[r2SCAN on HSE06 geometries] wurtzite AlN, Mo substitutional on Al, charge +2, spin 1/2, about Cs symmetry, nucleus: N with 1 Mo at 1.88 Å and 3 Al at 1.95 to 2.01 Å, 1.88 Å from the atom with the most spin: ¹⁴N quadrupole coupling constant e²qQ/h = 0.53 MHz, atomic spin population (Voronoi partitioning) = 0.017 electrons
[r2SCAN on HSE06 geometries] MgO in Fm-3m, N on O's site next to Ti on Mg's site, charge 0, spin 1/2, about C4v symmetry, nucleus: N with 1 Ti at 1.89 Å and 5 Mg at 2.12 to 2.16 Å, part of the defect, 1.89 Å from the atom with the most spin: ¹⁴N quadrupole coupling constant e²qQ/h = -0.90 MHz, atomic spin population (Voronoi partitioning) = -0.037 electrons
[r2SCAN on HSE06 geometries] c-BN, C-C pair (C_B–C_B), charge +1, spin 1/2, about Cs symmetry, nucleus: N with 1 C at 1.42 Å and 2 B at 1.53 Å, 2.09 Å from the atom with the most spin (remark: the sign means little, as η is near 1): ¹⁴N quadrupole coupling constant e²qQ/h = 3.50 MHz
[r2SCAN on HSE06 geometries] wurtzite GaN in P6₃mc, vacancy-Be pair (Vac_Ga–Be_Ga), charge -2, spin 1, about C1 symmetry, nucleus: N with 3 Ga at 1.92 to 1.93 Å, 3.63 Å from the atom with the most spin: ¹⁴N quadrupole coupling constant e²qQ/h = 3.52 MHz, atomic spin population (Voronoi partitioning) = 0.775 electrons